First-principles data

| Compound | Space group | Case | Method | Surface energy per unit area [J/m²] |
|---|---|---|---|---|
| Ba3Ca | P4/mmm | (110) surface plane, 10.1 Å film | PET-OMAD-S (machine-learned potential) | 0.25 |
| Ca5Pd4Ag | P4/mmm | (101) surface plane, 13.7 Å film | PBEsol | 1.23 |